Simulation summary

| compound | symmetry | functional | result |
|---|---|---|---|
| Y2Au3Zn4Ga | P-4m2, tetragonal | r2SCAN meta-GGA | N(E_F) including spin-orbit coupling 0.43 per eV per atom |
| Ti2Pt2Au | P4/mbm, tetragonal | r2SCAN meta-GGA | ε″ (interband, 3 eV) 14; ε″ (interband, 5 eV) 16 |
| MgRh2Al | Fm-3m, cubic | r2SCAN meta-GGA | formation energy -0.89 eV per atom |
| K3Np2PuTe6 | C2/m, monoclinic | HSE06 hybrid DFT | theoretical minimum vertical gap between the valence and conduction bands 1.85 eV |
| UI2Br4 | P-1, triclinic | r2SCAN+rVV10 shifted to the HSE06 gap | theoretical E_onset − E_g 0.31 eV; photon energy hν at the 10 per micron onset of direct absorption 2.14 eV; ideal solar cell efficiency for a 0.5 μm thick absorber with direct absorption only 21.0 % |
| Ti5Sn3Si | P6_3/mcm, hexagonal | r2SCAN meta-GGA | bulk modulus K 121 GPa |
| CaIrGaSn | Cmc21 | r2SCAN meta-GGA | stiffness coefficient c44 41.6 GPa; stiffness coefficient c55 72.4 GPa; stiffness coefficient c66 35.0 GPa |
| HfRhAl | Pnma, orthorhombic | r2SCAN meta-GGA | (ρλ)_max (worst transport axis) 25.9 ×10⁻¹⁶ Ω m² |